Calculated properties

A substitutional W impurity at the Ta site in LiNbO3-type lithium tantalate (1 of 8 replaced) was studied in r²SCAN (remark: doubtful), where its total magnetic moment per cell equals 0.333 μB and its largest on-site spin moment equals 0.227 μB.
A neutral Ga vacancy in LiGaS₂ (lithium thiogallate) (R3m, no. 160) (supercell size: 28 atoms) was studied in PBE+D3 (remark: doubtful: the moment doesn't fit the electron count, so bands are partly filled on this k-mesh), where its total magnetic moment per cell equals 1.234 μB and its largest on-site spin moment equals 1.066 μB.